Simulation summary

[DFT-PBEsol] W (Im3̄m), randomly distributed substitutional Ti on W sites, concentration of 12.0 per 100 host sites: minimum Ti–Ti nearest-neighbor distance = 2.73 Å, minimum Ti–W nearest-neighbor distance = 2.70 Å, minimum W–W nearest-neighbor distance = 2.68 Å